Calculated properties

Calculations on the gas-phase dissociation dmbd → CH3C(CH2)C(CH)CH3 + H (parent molecule: 2,3-dimethyl-1,3-butadiene) with ωB97M-V//ωB97X-D3(BJ) (remark: not checked against measurements) yield a D_0 of 4.77 eV.

With r2SCAN-D4//ωB97X-D3(BJ), we obtain for the gas-phase dissociation Ru(EtCp)Me(CO)2 → RuMe(CO)2 + EtCp (remark: not checked against measurements) a D_0 of 4.04 eV.

Calculations on the gas-phase dissociation EtC≡CEt → CH3CHCCCH2CH3 + H (parent molecule: 3-hexyne) with CCSD(T)//ωB97X-D3(BJ) (remark: not checked against measurements) yield a D_0 of 3.75 eV.

Calculations on the gas-phase dissociation TaF3Cl2 → TaF2Cl2 + F with PBE0-D3(BJ)//ωB97X-D3(BJ) (remark: not checked against measurements) yield a D_0 of 5.59 eV.